Q: What does rev-vdW-DF2 give for Ge2SbGaTe5 (space group P3m1) (-1.5% (0001) biaxial strain)?
A: The relative change in the (0001) interplanar spacing is 1.831 %.